Calculated properties

CoPdSi$_2$ [Pmn2$_1$], superlattice with 2/2 periodicity by r²SCAN => avg. distance from Co to its 10 NNs 2.510 angstrom
CoPdGe$_2$ [Pmc2$_1$], superlattice with 1/1 periodicity by r²SCAN => avg. distance from Co to its 10 NNs 2.582 angstrom